DFT results

1. TaPtTe5 (Cmcm), axes a < b < c: r2SCAN meta-GGA (remark: without dispersion, so weakly bound layers or chains may lie too far apart) a 3.779 Å, lattice parameter b 14.132 Å, lattice parameter c 15.547 Å
2. interstitial H in amorphous InGaZnO4 of low density (5.53 g/cm³), mean over samples: HISS (remark: a learned potential made the glass; not checked against measurements; some of its traps are shallow in r2SCAN, and may ionise in a larger cell) trap depth below EC of the (+1/-1) level, with the energetically preferred site taken for each charge -0.15 eV
3. Cd + Ir system (two neutral atoms in free space), lowest potential curve found, separated-atom asymptote set to zero: scalar-relativistic LDA (remark: not checked against measurements; lacks spin-orbit coupling, which matters here) two-body interaction energy at 1.8 Å separation 6.420 eV, two-body interaction energy at 2 Å separation 1.015 eV, two-body interaction energy at 2.2 Å separation -0.968 eV, two-body interaction energy at 2.4 Å separation -1.433 eV
4. Zn/Si co-substituted AlN in the layered hexagonal phase, kept flat, with cation-site fractions of 8.33% and 8.33%, respectively, +3% biaxial strain relative to the wurtzite phase's (0001) plane, one Al40Zn4Si4N48 SQS cell: GGA-PBEsol (remark: not checked against measurements) lattice constant a 3.202 Å, lattice constant c 4.307 Å
5. second transition state in the aqueous cleavage of the Si-C bond of Si(OH)3-CH2SiH3 (a cluster model of SiC or SiCO) by HF2⁻, 3 further explicit waters, etchant at 1 mol/L, associative path; at this point: Si-C breaks and 3 H transfers: ωB97M-V/SMD//B3LYP-D4 Wiberg bond index of the Si–C bond to the leaving group 0.14, intrinsic atomic orbital partial charge on the central silicon atom 1.96 e, leaving-carbon IAO charge -1.23 e
6. pristine W(110), reaction MoF6 → MoF5* + F* at a full inhibitor layer of acetylacetone (enol) (bound by Hacac → C5H7O2* + ½ H2; 2.7 per nm²), 1.48 nm² supercell: r²SCAN+rVV10 (remark: the inhibitors move aside, over an unknown barrier) Mo–F distance between the reacting atoms in the transition state 2.53 Å, F–W distance between the reacting atoms in the transition state 3.28 Å
7. hexagonal NbSi2 (P6_222, No. 180), Nb_Si-V_Si pair: RPBE + transition-state theory with r²SCAN vibrations (remark: the same calculation in r2SCAN missed its lab check on diffusion in compounds; a lower path may exist) log10 of the basal-plane defect diffusion coefficient in cm²/s at 300 °C -20.7
8. MoOBr adsorbate on Mo(321): r²SCAN+rVV10//rev-vdW-DF2 (remark: the same calculation in rev-vdW-DF2 missed its lab check on binding energies; some starts fell apart, so it may be short-lived) adsorption Gibbs free energy ΔG_ads(T, p) at T = 200 °C and p = 10 Pa, harmonic approximation -5.68 eV, adsorption Gibbs free energy ΔG_ads(T, p) at T = 300 °C and p = 10 Pa, harmonic approximation -5.38 eV, adsorption Gibbs free energy ΔG_ads(T, p) at T = 400 °C and p = 10 Pa, harmonic approximation -5.09 eV
9. the aqueous oxidation of the Ge-Ge bond of Ge(GeH3)3-GeH3 (a cluster model of germanium) by HO2⁻, 3 further explicit waters, etchant at 1 mol/L, multistep oxidation: ωB97M-V/C-PCM//B3LYP-D4 (remark: this method missed its lab check; the change with temperature is unreliable; ωB97M-V's barriers for Ge and SiGe are far above those from measured etch rates) log10 of the Eyring rate constant per bond (s⁻¹) at 80 °C and 1 M etchant -3.5
10. GaN, point defect Rh_i, total spin moment of 2 μB in the +1 charge state and 1 μB in the 0 charge state: HISS (remark: this method missed its lab check) transition level ε(+/0) measured from the VBM 2.52 eV, transition level ε(+/0) measured down from the CBM 1.54 eV
11. Y + W system (two neutral atoms in free space), lowest-lying state found, central collision (b = 0), energy in the centre-of-mass frame: scalar-relativistic LDA (remark: not checked against measurements; lacks spin-orbit coupling, which matters here) apsis of the collision at 1 eV 1.759 Å, apsis of the collision at 3 eV 1.702 Å, apsis of the collision at 10 eV 1.576 Å, apsis of the collision at 30 eV 1.400 Å, apsis of the collision at 100 eV 1.162 Å
12. pristine Ru(0001), bis(ethylcyclopentadienyl)ruthenium adsorbed on a full inhibitor layer of benzotriazole (bound by benzotriazole → C6H5N3*; 1.9 per nm²), A = 1.57 nm², P = 10 Pa: transition-state theory on rev-vdW-DF2//r²SCAN+rVV10 (remark: not checked against measurements; with estimated vibrations) log10 of the equilibrium fractional coverage of the molecular (non-dissociated) precursor state at 250 °C, ignoring its reactions -6.1